First-principles data

crystal & space group & system & method & remark & thermopower at 900 K for a doping level of 1e+18 cm⁻³ [μV K⁻¹] & thermopower at 900 K for a doping level of 1e+19 cm⁻³ [μV K⁻¹] & thermopower at 900 K for a doping level of 1e+20 cm⁻³ [μV K⁻¹] & thermopower at 900 K for a doping level of 1e+21 cm⁻³ [μV K⁻¹] \\
\hline
orthorhombic SiO$_{2}$ (silica) & Ibam & free holes & r²SCAN with spin–orbit coupling & - & 859 & 661 & 462 & 263 \\
Ge2SeS & R3m & holes & r²SCAN with spin–orbit coupling & The undoped crystal's own electrons and holes change the coefficient by 10 μV/K or more up to 10¹⁹ per cm³ at 600 K and up to 10²⁰ at 900 K, and the second set's often at heavier doping and lower temperature too. Those values, of which some even have their sign reversed, hang on the gap, and on giving electrons and holes the same relaxation time. r2SCAN usually makes a gap too narrow. HSE06 gives these bands a gap of 0.64 eV & -62 & 59 & 191 & 60 \\
monoclinic Sn$_{3}$F$_{8}$ (tritin octafluoride) & P2$_{1}$/c & free holes & HSE06 with spin–orbit coupling & - & 789 & 590 & 392 & 195 \\
cubic Ba$_{2}$MgSeO$_{6}$ & Fm$\bar{3}$m & free holes & HSE06 with spin–orbit coupling & - & 858 & 659 & 461 & 264 \\